- CuCoAlSe₄ (#91), at T = 300 K: r²SCAN 50% thermal conductivity accumulation frequency 44 1/cm, 90% thermal conductivity accumulation frequency 84 1/cm